first intermediate of aqueous H₂O₂-driven oxidation of the Ga-P bond of Ga(OH)₂(H₂O)-PH₂, a GaP cluster model, 2 further explicit waters, etchant at 1 mol/L, multistep oxidation; at this point: with the bond whole and a new group other than water on the metal by B3LYP-D4/C-PCM → length of the Ga–P bond to the leaving group 2.327 Å